Computed values

According to PET-OMAD-S (machine-learned potential), ordered Cd0.5Zn0.5Te [P4/mmm] has a K0 of 51 GPa.
At the DFT-PBEsol level, Zn4Sn2S3Se3 [Cm] shows an electron effective mass m* of 1.08 m_e.
According to SOGGA, the potassium sodium uranium fluoride K2NaUF6 [Fm-3m] (remark: doubtful: it includes the strain energy of another functional's geometry) has a formation energy per atom of -2.8 eV atom⁻¹.
At the DFT-r2SCAN level, the W-Pd compound WPd7 [I4/mmm] (under 6 GPa) shows a volumetric change of -2.663 %.
According to r²SCAN+SOC, the Cr-Ir compound CrIr3 [Pm-3m] has a density of states N(E) averaged over approximately EF ± 0.2 eV of 0.687 states/eV per atom, a maximum local spin moment of 2.465 Bohr magnetons and a highest atom-resolved orbital moment mL in absolute value of 0.079 Bohr magnetons.
At the DFT-r2SCAN level, the sodium lithium niobium telluride NaLiNb2Te4 [P-3m1] (keeping the NaLiNb2Se4 lattice) shows a Voigt–Reuss–Hill shear modulus of 66.23 GPa, a polycrystalline Young's modulus (Hill) of 170.5 GPa, a c11 of 205.1 GPa, a c12 of 82.90 GPa and a c13 of 108.7 GPa.
According to GFN1-xTB (tight binding), Nb3TeS5 [P31m] (remark: doubtful: it relaxed to a cell whose proportions differ from the given one's by over 8%; without LO-TO splitting) has a highest-frequency Γ mode without LO–TO splitting of 393 cm-1.
At the HSE12s+SOC level, the Y-Ru-Al compound Y3Ru2Al [P4/mmm] shows a density of states N(E) averaged over approximately EF ± 0.2 eV of 0.452 states/eV per atom.
According to DFT-PBEsol, the barium hafnium selenide BaHfSe3 [I4/mcm] has a calculated direct gap Eg,dir of 0.939 eV.
According to DFT (LDA), the rubidium manganese selenide RbMnSe2 [I-4m2] has a formation energy per atom of -0.5 eV atom⁻¹.
According to MS1, D019 Ti3In has a reflectance R at λ = 589 nm of 50.47 %, a RI at 589 nm of 2.951, an extinction coefficient at 589 nm of 2.867, a RI at 193 nm of 1.880 and an extinction coefficient at 193 nm of 2.385.
According to r²SCAN+D3(BJ), C7H8O2Te [P-1] (under 4 GPa) has a longest O–neighbour distance in the first coordination sphere of 1.423 Å and a volumetric change of -17.06 %.
According to DFT-PBEsol, Hf4AlC2As [P-6m2] has a volume per atom of 16 A^3/atom.
At the DFT-HSE06 level, BeZn2SeTe2 [Imm2] shows an electron effective mass m* of 0.39 m_e.
At the rev-vdW-DF2 level, 1T-TiSe2 [P-3m1] (at 4 GPa, started as P-3c1) shows an enthalpy with the R-3m phase taken as zero of -78.06 meV per atom.
According to DFT-PBEsol, TiOF [P41212] has a density of states N(E) averaged over approximately EF ± 0.4 eV of 0.605 states/eV per atom, a near-EF spin polarization of 62.08 % and a maximum local spin moment of 0.682 Bohr magnetons.